Simulation summary

* Be2GaTi3 (space group P-3m1, no. 164): revPBE (remark: doubtful: it includes the strain energy of another functional's geometry) energy relative to the composition-weighted average of BeTi and GaTi in their Pm-3m forms 8.440 meV per atom